Cs3LaBi2 [Ibam] | r2SCAN+rVV10 | cell volume per atom: 54.1 Å³/atom
orthorhombic nickel dioxide (NiO2) [Pnnm], ISPIN = 1 | r2SCAN+U | cell volume per atom: 8.5 Å³/atom
monoclinic TlCuMnF6 [C2/c] | r²SCAN | cell volume per atom: 15.2 Å³/atom
orthorhombic Na2CoBr4 [Cmmm] | r2SCAN+rVV10 | cell volume per atom: 26.9 Å³/atom